r²SCAN gives GaAlAs2 (P-4m2) with Si on 1.56% of the As sites (3.4×10²⁰ cm⁻³) (ordered alloy, periodic array of neutral dopants, at the undoped r2SCAN lattice, no spin-orbit coupling) (remark: the same calculation in HSE06 missed its lab check) a rise of the absorption edge (undoped host with as many holes in rigid bands) of 0.169 eV, an optical effective mass (undoped host with as many holes in rigid bands) of 0.467 m_e and a unscreened plasma energy (undoped host with as many holes in rigid bands) of 1.00 eV.